Computed values

formula & space group & system & theory & ⁴⁷Ti isotropic hyperfine coupling constant [MHz] & A_dip(⁴⁷Ti) (A∥ = A_iso + 2A_dip) [MHz] & e²qQ/h of ⁴⁷Ti [MHz] & ηQ & ∫(ρ↑ − ρ↓) dV over the atom's Voronoi cell [electrons] \\
\hline
anatase titanium(IV) oxide & I41/amd & Al–N defect pair (Al_Ti–N_O), charge +1, spin 1/2, about Cs symmetry, nucleus: Ti with 6 O at 1.91 to 1.97 Å, 4.3 Å from the atom with the most spin, mean of 2 alike & HSE06 & -0.90 & -0.12 & 11.0 & 0.45 & 0.000 \\